- Cd substituting for Ti at the (11-21)[1-100] symmetric tilt grain boundary in hcp Ti, GB coverage: 1 Cd/(0.25 nm²), loading: tension along the GB normal, T: 0 K, lateral lattice: fixed, bicrystal: 36 sites, min. width: 5.1 Å, GB spacing: 13 Å, strain reference: clean bicrystal length: r²SCAN (remark: a lower structure of the boundary may exist; the cell's two boundaries interact; the boundary hardly binds this guest, so it's unlikely to reach this coverage; a lower magnetic state may have been missed) length of the most elongated Ti–Ti bond at the maximum stress 4.18 Å, largest empty-sphere radius at the maximum stress, measured to nuclear centres 2.2 Å, max. lateral slip, neighbouring atoms, at peak stress 0.8 Å
- tetragonal AlTi (P4/mmm), L1₀, constrained uniaxial strain normal to (110), lateral strains zero: r²SCAN d(Ti–Ti) (most elongated Ti–Ti bond, tensile strain ε = 0%) 2.811 Å, d(Ti–Ti) (most elongated Ti–Ti bond, tensile strain ε = 1.2%) 2.845 Å, d(Ti–Ti) (most elongated Ti–Ti bond, tensile strain ε = 3%) 2.895 Å, d(Ti–Ti) (most elongated Ti–Ti bond, tensile strain ε = 6%) 2.980 Å, d(Ti–Ti) (most elongated Ti–Ti bond, tensile strain ε = 9%) 3.064 Å